transition-state theory with Eckart tunneling on ωB97M-V//ωB97X-D3(BJ) run on gas-phase oxidative addition of CH3CH2I to Mo(CO)5 to form Mo(C2H5)I(CO)5 (remark: this method missed its lab check on rates; may be far slower at low pressure; backside and radical paths weren't searched) finished: log10 of the reaction probability per collision (100 °C, high-pressure limit) = -15.2, log10 of the reaction probability per collision (200 °C, high-pressure limit) = -13.1, log10 of the reaction probability per collision (300 °C, high-pressure limit) = -11.8, log10 of the reaction probability per collision (400 °C, high-pressure limit) = -10.8
DFT-HSE06 run on β-Si3N4, Sb_Si, N↑ − N↓ equivalent to 1 μB at q = 0 and 0 μB at q = -1, higher-lying local minimum at q = -1 (remark: one charge is never the lowest (negative U); such values missed their lab check) finished: relaxation energy (charge 0, from the geometry of charge -1) = 1.12 eV, Huang Rhys factor (charge 0, from the geometry of charge -1) = 31, effective phonon energy (charge 0, along the 0/-1 configuration coordinate) = 31 meV, relaxation energy (charge -1, from the geometry of charge 0) = 1.16 eV, Huang Rhys factor (charge -1, from the geometry of charge 0) = 27, effective phonon energy (charge -1, along the 0/-1 configuration coordinate) = 38 meV
r²SCAN+rVV10 run on lutetium-doped wurtzite AlN (8.33% of cation sites), (0001) growth plane, +1% biaxial strain, disorder represented by a single quasi-random Al44Lu4N48 supercell finished: mean Born effective charge of Al (perpendicular to c) = 2.56 e, mean Born effective charge of Al (along c) = 2.72 e, mean Born effective charge of Lu (perpendicular to c) = 2.81 e, mean Born effective charge of Lu (along c) = 3.15 e, mean Born effective charge of N (perpendicular to c) = -2.58 e, mean Born effective charge of N (along c) = -2.76 e
DFT-r2SCAN run on the (211) twin boundary in MnP-type NiSi finished: radius of the largest interstitial hole, to the nearest nucleus = 2.12 Å
DFT-r2SCAN run on amorphous indium gallium zinc oxide with an atomic ratio of In:Ga:Zn = 2:1:2, In atom (bonded to 6 O at 2.11 to 2.38 Å), sample 2, generated by quenching, no defect introduced (remark: such values missed their lab check, which had only other elements; a learned potential made the glass) finished: quadrupole coupling C_Q of ¹¹⁵In = 146 MHz, field-gradient asymmetry η = 0.66
DFT-r2SCAN run on LiCu2Si (Fm-3m) (remark: not checked against measurements) finished: share of the projected density of states at the Fermi level (Si p orbitals) = 50 %
transition-state theory on r²SCAN+rVV10 run on hydrogenated amorphous silicon carbide (SiC:H) with 42% H (modelled as Si40C44H60), reaction Si-H + H2O → Si-OH + H2 of one molecule with one Si-H bond, at one 1.48 Å bond picked as typical, with the attacked Si bonded to H at 1.48, C at 1.92, C at 1.93 and C at 2.03 Å, and the leaving H to 1 Si (remark: not checked against measurements; the glass is a bond-switching model; no tunnelling or back reaction) finished: log10 of the prefactor in s⁻¹ (including the zero-point term, 900 °C) = 12.5
rev-vdW-DF2 on r²SCAN+rVV10 geometries run on amorphous fluorinated silicon oxide (SiOF) with 7 at.% fluorine (simulation cell Si36F8O68), reaction Si-F + H2 → Si-H + HF of one molecule with one Si-F bond, cleavage of one typical 1.59 Å bond between the attacked Si (bonded to 1 F, 3 O) and F (bonded to 1 Si) (remark: not checked against measurements; the glass is a bond-switching model) finished: energy of the molecule beside the bond before it reacts (relative to the free gas and the empty glass) = -0.10 eV
ωB97M-V//r²SCAN+rVV10 run on SiH(NMe2)3 adsorbed on Si(111), with one CH3 on each top Si atom, adsorbed without dissociation, 0.87/nm² (remark: not checked against measurements) finished: adsorption energy (negative if bound) = -0.57 eV
rev-vdW-DF2 run on α-cristobalite SiO2(101) with 4.9 single silanols per nm², ordered monolayer of the silanetriol C11H27NO3Si (O-H* + R-Si(OH)3 → O-Si(OH)2R* + H2O, R = 11-aminoundecyl), 2.45 molecules per nm², 1 per cell (remark: not checked against measurements; the silanes aren't cross-linked) finished: reaction energy per molecule (from the uncoated surface and the gas, negative if favourable) = -1.66 eV, reaction energy per area (from the uncoated surface and the gas, negative if favourable) = -4.1 eV/nm²
HSE06 on r²SCAN geometries run on a-InGaZnO4, O atom (neighbours Zn at 1.98 Å (which has 4 O), In at 2.08 Å (5 O), In at 2.13 Å (4 O), Ga at 2.32 Å (4 O); 2.23 Å from the defect) at an O vacancy (charge 0; the missing O was bonded to 1 In, 2 Ga and 1 Zn; nearest metals Ga at 1.5 Å, Ga at 1.7 Å, Zn at 2.2 Å, In at 2.4 Å and Ga at 3.5 Å) (remark: such values missed their lab check; a learned potential made the glass) finished: quadrupole coupling C_Q of ¹⁷O = 4.39 MHz, field-gradient asymmetry η = 0.39
DFT-r2SCAN run on GaN, Cu_i, charge +1, atom: Ga with 4 N at 1.90 to 2.05 Å and 1 Cu at 2.37 Å, 2.4 Å from the defect finished: Bader charge of Ga (ground state) = 1.57 e, change in the Bader charge of Ga (from the perfect crystal) = -0.04 e